{"formula": "Y9Ga5S21", "sg": "R3", "xc": "HSE06", "calculated band gap [eV]": 2.6}
{"formula": "CrSnSe3", "sg": "R-3", "xc": "r2SCAN+rVV10", "formation energy [eV per atom]": -0.5}
{"formula": "Pd9Ti2Sb", "sg": "P4/mmm", "case": "neutral missing palladium atom, Pd-rich regime", "xc": "r2SCAN", "formation energy [eV]": 0.9}
{"formula": "LaOBr", "sg": "P4/nmm", "xc": "r2SCAN+U, at the excited state's structure", "depth of Ce³⁺'s 5d level below the conduction band [eV]": 0.41}
{"formula": "Ge3Se4", "sg": "P2_12_12_1", "xc": "r2SCAN+rVV10", "shear modulus [GPa]": 14, "Young's modulus [GPa]": 33}
{"formula": "Ir3Ni2Sr", "sg": "P6/mmm", "xc": "r2SCAN", "density [g/cm³]": 13.36, "energy above competing phases [meV/atom]": 33, "cohesive energy [eV/atom]": 5.58, "states at Fermi level [per eV per atom]": 0.94}
{"formula": "SnNa3", "sg": "I4/mmm", "case": "(2 1 3) surface", "xc": "r2SCAN", "surface energy [J/m²]": 0.3}
{"formula": "DySbTe3", "sg": "P2/m", "xc": "rev-vdW-DF2", "remark": "with spin-orbit coupling", "energy above competing phases [meV/atom]": 41}